DFT results

InGaZnO4 in a low-density amorphous state at 5.24 g/cm³, 24 Zn atoms, quenched structure 3, no defects
functional: r2SCAN
remark: such values missed their lab check; a learned potential made the glass
⁶⁷Zn C_Q magnitude averaged over all sites: 29.5 MHz
⁶⁷Zn QCC C_Q (mean magnitude over the 21 atoms with oxygen coordination number 4): 27.9 MHz

aluminum arsenide, vacancy on As's site, q = +1
functional: r2SCAN
remark: a lower structure may have been missed; this charge state may not be the stable one
distance of the 4 nearest-neighbour Al atoms from the vacant lattice site: 2.39 angstrom

gas-phase reaction SeH(NHMe) → SeH2 + HN=CH2
functional: ωB97M(2)//PBE0-D3(BJ)
remark: not checked against measurements
ΔH_rxn at 298 K: 27.7 kJ/mol

cobalt disilicide (Fm-3m), slip by 1/2[1-10] on (110), interplanar spacing 1.88 Å at the slip plane
functional: r2SCAN
remark: not checked against measurements
γ_usf, relaxed parallel as well as perpendicular to the slip plane: 1248 mJ/m²
normalised shear displacement at the peak of the γ-line, relaxed laterally and along the normal: 0.5